Simulation summary

| Crystal | Space group | Case | Method | Remark | Result |
|---|---|---|---|---|---|
| NiAs-type cobalt monoantimonide | - | (11-20)-oriented surface, 9.6 Å slab | DFT-PBEsol | - | N(E) within ~0.4 eV of EF 1.113 states/eV per atom |
| PtPdIn | C2/m | (010)-oriented surface, 6.2 Å slab | DFT-HSE06 | doubtful: it includes the strain energy of another functional's geometry | E_surf 1.40 J/m² |
| Y4FeGe8 | Pmm2 | gallium atom occupying a germanium lattice site (site 1 of 8), 1 in every 16 substituted | PET-OMat-S (machine-learned potential) | - | substitutional energy 0.13 eV |
| PdIrTe3 | Cmc21 | (110)-oriented surface, 8.0 Å slab | PET-OMat-S (machine-learned potential) | - | E_surf 0.60 J/m² |